First-principles data

DFT-PBEsol gives AlLuY2O6 (space group R-3, no. 148) a wavenumber of the lowest-lying optical phonon at the Brillouin zone centre (negative if imaginary) of 136.6 cm^-1, an average high-frequency dielectric constant of 4.326, a n_∞ (orientational average) of 2.080 and a Δn (n_e − n_o) of -0.148.

PET-OMAD-S (machine-learned potential) gives Lu2C3N6 (space group C2/m, no. 12) a wavenumber of the lowest-lying optical phonon at the Brillouin zone centre (negative if imaginary) of 73.90 cm^-1.

CHGNet 0.3.0 (machine-learned potential) predicts that chalcopyrite AgInS2 (space group I-42d) (+3% shear strain between [100] and [001]) has a wavenumber of the lowest-lying optical phonon at the Brillouin zone centre (negative if imaginary) of 30.03 cm^-1.

DFT-PBEsol gives Zn2Li2RbCsO4 (space group C222, no. 21) (uniaxial strain ε = +2% along [001]) a wavenumber of the lowest-lying optical phonon at the Brillouin zone centre (negative if imaginary) of 41.46 cm^-1, an average high-frequency dielectric constant of 3.783 and a n_∞ (orientational average) of 1.945.

PET-MAD-S 1.6+D3(BJ) (machine-learned potential) gives Zn2HgMgS4 (space group R3m, no. 160) a wavenumber of the lowest-lying optical phonon at the Brillouin zone centre (negative if imaginary) of 27.45 cm^-1.

HSE06+D3(BJ) gives SbSe (space group P-3m1) (on the lattice of SbS) a wavenumber of the lowest-lying optical phonon at the Brillouin zone centre (negative if imaginary) of 30.84 cm^-1.

rVV10 predicts that AsF4 (space group P1) (at 4.5 GPa) has a wavenumber of the lowest-lying optical phonon at the Brillouin zone centre (negative if imaginary) of 64.80 cm^-1.

DFT-r2SCAN predicts that NiW2 (space group I4/mcm, no. 140) has a wavenumber of the lowest-lying optical phonon at the Brillouin zone centre (negative if imaginary) of 89.91 cm^-1.

SevenNet-l3i5 (machine-learned potential) gives AuAg3Ca4As4 (space group Imm2, no. 44) (keeping the Ca4Ag3AuP4 lattice) a wavenumber of the lowest-lying optical phonon at the Brillouin zone centre (negative if imaginary) of -69.53 cm^-1.

DFT-PBEsol gives In2MgSeS3 (space group P1, no. 1) a wavenumber of the lowest-lying optical phonon at the Brillouin zone centre (negative if imaginary) of 74.66 cm^-1, an average high-frequency dielectric constant of 5.923 and a n_∞ (orientational average) of 2.434.

WC gives Zr2RuPd (space group Fm-3m) a wavenumber of the lowest-lying optical phonon at the Brillouin zone centre (negative if imaginary) of 107.8 cm^-1.

PET-MAD-S 1.6 (machine-learned potential) predicts that Cr6N (space group P-31m) has a wavenumber of the lowest-lying optical phonon at the Brillouin zone centre (negative if imaginary) of 62.87 cm^-1.

PET-OMat-S (machine-learned potential) gives SnGaAu2Sr (space group Imm2, no. 44) a wavenumber of the lowest-lying optical phonon at the Brillouin zone centre (negative if imaginary) of 33.38 cm^-1.

vdW-DF-cx predicts that Ti3Sn (space group Pm-3m) has a wavenumber of the lowest-lying optical phonon at the Brillouin zone centre (negative if imaginary) of 164.7 cm^-1.

DFT-PBEsol gives SnCd4Te5 (space group I4/mmm, no. 139) a wavenumber of the lowest-lying optical phonon at the Brillouin zone centre (negative if imaginary) of 24.95 cm^-1.

PET-OMAD-S (machine-learned potential) gives MgCsAs (space group P4/nmm, no. 129) a wavenumber of the lowest-lying optical phonon at the Brillouin zone centre (negative if imaginary) of 57.17 cm^-1, an isotropic average of the lattice thermal conductivity tensor at 300 K of 2.317 W m-1 K-1, a lattice contribution to the thermal conductivity normal to the c axis at 300 K of 3.017 W m-1 K-1, a lattice thermal conductivity in the c direction at 300 K of 0.916 W m-1 K-1 and an isotropic average of the lattice thermal conductivity tensor at 300 K in the absence of isotopic disorder of 2.348 W m-1 K-1.